DFT results

formula	space group	system	functional	remark	result
diamond cubic Si	Fd-3m	N on Si's site next to interstitial O, charge +1, Cs symmetry, local vibrational mode: the 2nd highest of 3	r2SCAN meta-GGA	-	wave number within the harmonic approximation 643 cm-1; harmonic wavenumber for a supercell of 64 lattice sites with single-k-point sampling 645 cm-1; harmonic vibrational frequency with ¹⁸O substituted for ¹⁶O at the defect O atom 640 cm-1; harmonic wavenumber after ¹⁴N → ¹⁵N isotopic substitution at the defect N atom 641 cm-1
alpha-quartz SiO2	P3221	B on Si's site next to F on O's site, charge 0, C1 symmetry, local vibrational mode: the highest of 5, mainly a stretch of O-B	HSE06 at r2SCAN's lattice	its lab check passed, but had no case like this	wave number within the harmonic approximation 1377 cm-1